DFT results

With r2SCAN+rVV10 with HSE06 band edges, we obtain for ZnTe (110) on CuInTe2 (110) a band offset VBM(ZnTe) − VBM(CuInTe2) of -0.37 eV.

Calculations on Gd5Si3 on ZnO(0001) with r2SCAN with HSE06 band edges (remark: this method failed its lab check; 4f levels left out) yield an n-type Schottky barrier of -0.47 eV and a p-type Schottky barrier of 2.97 eV.